Computed values

## MoTiS2Se2 (P3m1)
PW91 results
calculated band gap: 0.00 eV